First-principles data

transition-state theory on optB88-vdW//r2SCAN+rVV10 run on a-Al2O3 slab with 7.2 surface OH per nm², reaction [C2H5O]* + Mo(cht)(CO)3 → [C2H5O]Mo(cht)(CO)2* + CO (Mo(cht)(CO)3 = tricarbonyl(cycloheptatriene)molybdenum) at a full inhibitor layer of ethanol (bound by EtOH + OH* → C2H5O* + H2O; 5.4 per nm²), less one molecule per cell,, 1.11 nm² supercell, gas pressure 10 Pa (remark: not checked against measurements; a spectator ligand has slipped on or left its metal; from a constrained structure, not a true saddle; one patch of a glass that a learned potential made; the slab has a lower form; with estimated vibrations) finished: Arrhenius activation energy of the reaction from the adsorbed state at 250 °C = 1.46 eV, log10 of the forward rate constant from the adsorbed state (s⁻¹) at 250 °C = -1.0, common logarithm of the rate coefficient for the reverse process (per second) at 250 °C = 10.5, log10 of the reactive sticking coefficient at 250 °C = -9.4